{"compound": "gas-phase dissociative ionization e⁻ + GaH(NMe2)2 → GaH(NMe2) + NMe2⁺ + 2 e⁻", "method": "ωB97M-V//ωB97X-D3(BJ)", "remark": "not checked against measurements; a ground state's spin is unsure; the ion is taken intact, though it has a lower isomer", "thermochemical threshold energy at 0 K [eV]": 12.00}
{"compound": "gas-phase dissociative electron attachment e⁻ + TeMe(SMe) → TeMe⁻ + SMe", "method": "ωB97M-V//ωB97X-D3(BJ)", "remark": "not checked against measurements", "thermochemical threshold energy at 0 K [eV]": 0.47}
{"compound": "process e⁻ + Fe(CO)3(N2) → Fe(CO)2(N2)⁻ + CO (DEA, gas phase)", "method": "B2GP-PLYP-D3(BJ)//ωB97X-D3(BJ)", "remark": "not checked against measurements; the double hybrid and the other functionals disagree; spin-contaminated; an electronic state is unsure", "thermochemical threshold energy at 0 K [eV]": 1.17}
{"compound": "gas-phase electron-impact dissociative ionization e + GaFI2 → GaFI⁺ + I + 2e", "method": "r2SCAN-D4//ωB97X-D3(BJ)", "remark": "not checked against measurements", "thermochemical threshold energy at 0 K [eV]": 11.05}
{"compound": "reaction HfCl4(OH2)(g) + e⁻ → HfCl4⁺(g) + H2O(g) + 2e⁻", "method": "r2SCAN-D4//ωB97X-D3(BJ)", "remark": "not checked against measurements", "thermochemical threshold energy at 0 K [eV]": 11.82}
{"compound": "gas-phase dissociative electron attachment e⁻ + SiH2(NEtMe) → SiH(NEtMe) + H⁻", "method": "B2GP-PLYP-D3(BJ)//ωB97X-D3(BJ)", "remark": "not checked against measurements", "thermochemical threshold energy at 0 K [eV]": 1.62}
{"compound": "gas-phase DEA reaction SiH(NH2)3 + e⁻ → Si(NH2)3 + H⁻", "method": "PBE0-D3(BJ)//ωB97X-D3(BJ)", "remark": "not checked against measurements", "thermochemical threshold energy at 0 K [eV]": 3.24}
{"compound": "the gas-phase dissociative ionization e⁻ + FeCl(CO) → Fe(CO)⁺ + Cl + 2 e⁻", "method": "PBE0-D3(BJ)//ωB97X-D3(BJ)", "remark": "not checked against measurements", "thermochemical threshold energy at 0 K [eV]": 11.53}
{"compound": "process CHCl2Br(g) + e⁻ → CHClBr(g) + Cl⁺(g) + 2e⁻", "method": "CCSD(T)//ωB97X-D3(BJ)", "thermochemical threshold energy at 0 K [eV]": 16.05}
{"compound": "the gas-phase ion-pair formation e⁻ + GeMeF3 → GeF3⁻ + CH3⁺ + e⁻", "method": "PBE0-D3(BJ)//ωB97X-D3(BJ)", "remark": "not checked against measurements", "thermochemical threshold energy at 0 K [eV]": 9.91}
{"compound": "gas-phase dissociative ionization e⁻ + InMe2(GeH3) → InMe2 + GeH3⁺ + 2 e⁻", "method": "ωB97M-V//ωB97X-D3(BJ)", "remark": "not checked against measurements", "thermochemical threshold energy at 0 K [eV]": 10.51}
{"compound": "gas-phase ion-pair formation e⁻ + CH2=C=CH2 → CH2C≡CH⁺ + H⁻ + e⁻", "system": "parent molecule: allene", "method": "ωB97M-V//ωB97X-D3(BJ)", "remark": "not checked against measurements", "thermochemical threshold energy at 0 K [eV]": 11.72}
{"compound": "gas-phase electron-impact dissociative ionization e + SnFCl → SnF⁺ + Cl + 2e", "method": "B2GP-PLYP-D3(BJ)//ωB97X-D3(BJ)", "remark": "not checked against measurements", "thermochemical threshold energy at 0 K [eV]": 11.23}
{"compound": "gas-phase electron-impact dissociative ionization e + SnHI3 → SnI3⁺ + H + 2e", "method": "CCSD(T)//ωB97X-D3(BJ)", "remark": "not checked against measurements", "thermochemical threshold energy at 0 K [eV]": 10.34}
{"compound": "gas-phase dissociative ionization e⁻ + SbH2(OiPr) → SbH2 + OiPr⁺ (rearranged) + 2 e⁻", "method": "ωB97M-V//ωB97X-D3(BJ)", "remark": "not checked against measurements", "thermochemical threshold energy at 0 K [eV]": 8.28}
{"compound": "gas-phase DEA reaction NiCl2(C2H4) + e⁻ → NiCl(C2H4) + Cl⁻", "method": "PBE0-D3(BJ)//ωB97X-D3(BJ)", "remark": "not checked against measurements", "thermochemical threshold energy at 0 K [eV]": -0.88}